Task: estimate the RPBE ΔSCF on r2SCAN+rVV10 geometries result for a Ru atom (bonded to 10 C) of intact adsorbed RuCp2 on clean RuAl(110) (θ = 1.00 nm⁻²) (remark: its lab check passed, but had no case like this; at best metastable, as a reacted form is lower; a charge-transfer final state, so the main line may lie higher; less sure for a transition metal in a compound).
Answer: binding energy offset of the ruthenium 3d5/2 photoemission peak from the substrate's own peak 1.70 eV